Computed values

According to r²SCAN+rVV10, Pca2₁ Hf0.5Zr0.5O2 with 6.25% Gd on cation sites, compensated by vacancies on 1.56% of O sites ((001) film at -1% biaxial strain, one quasi-random Hf15Zr15Gd2O63 cell) has an effective CN of Gd of 6.4, a mean bond length of gadolinium atoms of 2.286 Å, an effective CN of Hf of 6.7, a mean bond length of hafnium atoms of 2.124 Å, an effective CN of Zr of 6.6 and a mean bond length of zirconium atoms of 2.134 Å.

According to r²SCAN+rVV10, monoclinic (P21/c) ZrO2 with Gd on 6.25% of the cation sites and Ta on 6.25% of the cation sites (stress-free, one quasi-random Zr28Gd2Ta2O64 cell) has an effective CN of Gd of 6.8, a mean bond length of gadolinium atoms of 2.282 Å, an effective CN of Zr of 6.7, a mean bond length of zirconium atoms of 2.143 Å, an effective CN of Ta of 6.6 and a mean bond length of tantalum atoms of 2.046 Å.

According to r²SCAN+rVV10, tetragonal (P42/nmc) ZrO2 with Gd on 6.25% of the cation sites, Ga on 6.25% of the cation sites and compensating vacancies on 3.12% of the O sites (stress-free, one quasi-random Zr28Gd2Ga2O62 cell) has an effective CN of Gd of 7.9, a mean bond length of gadolinium atoms of 2.353 Å, an effective CN of Zr of 6.6, a mean bond length of zirconium atoms of 2.149 Å, an effective CN of Ga of 4.1 and a mean bond length of gallium atoms of 1.893 Å.

At the r²SCAN+rVV10 level, Pca2_1 ZrO2:(Gd,Si) with 12.5% Gd and 6.25% Si on the cation sublattice and 3.12% charge-compensating V_O on the O sublattice (stress-free, one quasi-random Zr26Gd4Si2O62 cell) (remark: the polar phase is strongly distorted) shows an effective CN of Gd of 6.9, a mean bond length of gadolinium atoms of 2.323 Å, an effective CN of Zr of 6.3, a mean bond length of zirconium atoms of 2.133 Å, an effective CN of Si of 4.3 and a mean bond length of silicon atoms of 1.707 Å.

According to r²SCAN+rVV10, Pca2₁ HfO2 with 12.5% Gd on cation sites, compensated by vacancies on 3.12% of O sites ((001) film at +2% biaxial strain, one quasi-random Hf28Gd4O62 cell) has an effective CN of Gd of 6.7, a mean bond length of gadolinium atoms of 2.335 Å, an effective CN of Hf of 6.4, a mean bond length of hafnium atoms of 2.133 Å, an effective CN of O of 3.3 and a mean bond length of oxygen atoms of 2.147 Å.

At the r²SCAN+rVV10 level, monoclinic (P21/c) Hf0.5Zr0.5O2 with Gd on 3.12% of the cation sites, Ga on 3.12% of the cation sites and compensating vacancies on 1.56% of the O sites (stress-free, one quasi-random Hf15Zr15GdGaO63 cell) shows an effective CN of Gd of 6.8, a mean bond length of gadolinium atoms of 2.280 Å, an effective CN of Hf of 6.7, a mean bond length of hafnium atoms of 2.129 Å, an effective CN of Zr of 6.6 and a mean bond length of zirconium atoms of 2.133 Å.

At the r²SCAN+rVV10 level, vacancy-compensated Gd-doped ZrO2 (monoclinic, P21/c) with 6.25% Gd on cation sites and 1.56% vacancies on O sites (clamped to the polar phase's (001) plane at -3% biaxial strain, in its own lowest orientation, one quasi-random Zr30Gd2O63 cell) (remark: the monoclinic phase is strongly distorted) shows an effective CN of Gd of 6.6, a mean bond length of gadolinium atoms of 2.278 Å, an effective CN of Zr of 6.4, a mean bond length of zirconium atoms of 2.110 Å, an effective CN of O of 3.3 and a mean bond length of oxygen atoms of 2.118 Å.

According to r²SCAN+rVV10, t-phase (P42/nmc) Hf0.5Zr0.5O2 with Gd and Ge dopants on 12.5% and 6.25% of the cation sites and compensating vacancies on 3.12% of the O sublattice (stress-free, one quasi-random Hf13Zr13Gd4Ge2O62 cell) has an effective CN of Gd of 7.4, a mean bond length of gadolinium atoms of 2.339 Å, an effective CN of Hf of 6.7, a mean bond length of hafnium atoms of 2.140 Å, an effective CN of Zr of 6.5 and a mean bond length of zirconium atoms of 2.145 Å.

According to r²SCAN+rVV10, Pca2_1 ZrO2:(Gd,Ti) with 6.25% Gd and 3.12% Ti on the cation sublattice and 1.56% charge-compensating V_O on the O sublattice (stress-free, one quasi-random Zr29Gd2TiO63 cell) has an effective CN of Gd of 6.8, a mean bond length of gadolinium atoms of 2.305 Å, an effective CN of Zr of 6.6, a mean bond length of zirconium atoms of 2.144 Å, an effective CN of Ti of 5.6 and a mean bond length of titanium atoms of 1.986 Å.

According to r²SCAN+rVV10, gadolinium and niobium co-doped ZrO2, monoclinic P21/c polymorph, 6.25% and 6.25% of cation sites respectively (stress-free, one quasi-random Zr28Gd2Nb2O64 cell) has an effective CN of Gd of 6.8, a mean bond length of gadolinium atoms of 2.282 Å, an effective CN of Zr of 6.7, a mean bond length of zirconium atoms of 2.143 Å, an effective CN of Nb of 6.4 and a mean bond length of niobium atoms of 2.044 Å.

At the r²SCAN+rVV10 level, monoclinic (P21/c) ZrO2 with Gd on 12.5% of the cation sites and Ta on 12.5% of the cation sites (stress-free, one quasi-random Zr24Gd4Ta4O64 cell) shows an effective CN of Gd of 6.7, a mean bond length of gadolinium atoms of 2.279 Å, an effective CN of Zr of 6.7, a mean bond length of zirconium atoms of 2.145 Å, an effective CN of Ta of 6.5 and a mean bond length of tantalum atoms of 2.045 Å.

At the r²SCAN+rVV10 level, polar orthorhombic (Pca21) Hf0.5Zr0.5O2 with Gd on 3.12% of the cation sites and Ta on 3.12% of the cation sites (stress-free, one quasi-random Hf15Zr15GdTaO64 cell) shows an effective CN of Gd of 6.8, a mean bond length of gadolinium atoms of 2.286 Å, an effective CN of Hf of 6.8, a mean bond length of hafnium atoms of 2.134 Å, an effective CN of Zr of 6.7 and a mean bond length of zirconium atoms of 2.145 Å.

At the r²SCAN+rVV10 level, t-HfO2:Gd (P42/nmc) with 6.25% Gd on the cation sublattice and 1.56% charge-compensating V_O on the O sublattice (clamped to the polar phase's (001) plane at +2% biaxial strain, in its own lowest orientation, one quasi-random Hf30Gd2O63 cell) (remark: the tetragonal cell is distorted, and is tetragonal only on average) shows an effective CN of Gd of 7.5, a mean bond length of gadolinium atoms of 2.360 Å, an effective CN of Hf of 6.2, a mean bond length of hafnium atoms of 2.117 Å, an effective CN of O of 3.2 and a mean bond length of oxygen atoms of 2.126 Å.

At the r²SCAN+rVV10 level, monoclinic (P21/c) Hf0.5Zr0.5O2 with Al on 6.25% of the cation sites, Gd on 6.25% of the cation sites and compensating vacancies on 3.12% of the O sites (stress-free, one quasi-random Hf14Zr14Al2Gd2O62 cell) (remark: a more distorted form of the stress-free monoclinic phase is lower) shows an effective CN of Gd of 6.8, a mean bond length of gadolinium atoms of 2.287 Å, an effective CN of O of 3.3 and a mean bond length of oxygen atoms of 2.115 Å.

At the r²SCAN+rVV10 level, Pca2₁ Hf0.5Zr0.5O2 with 12.5% Gd on cation sites, compensated by vacancies on 3.12% of O sites ((111) film at 0% biaxial strain, one quasi-random Hf14Zr14Gd4O62 cell) shows an effective CN of Gd of 6.8, a mean bond length of gadolinium atoms of 2.321 Å, an effective CN of Hf of 6.5, a mean bond length of hafnium atoms of 2.123 Å, an effective CN of Zr of 6.6 and a mean bond length of zirconium atoms of 2.145 Å.

According to r²SCAN+rVV10, gadolinium and titanium co-doped monoclinic ZrO2 (P21/c) on 12.5% and 6.25% of cation sites respectively, with 3.12% of O sites vacant for charge compensation (stress-free, one quasi-random Zr26Gd4Ti2O62 cell) has an effective CN of Gd of 6.4, a mean bond length of gadolinium atoms of 2.289 Å, an effective CN of Zr of 6.5, a mean bond length of zirconium atoms of 2.139 Å, an effective CN of Ti of 5.2 and a mean bond length of titanium atoms of 1.954 Å.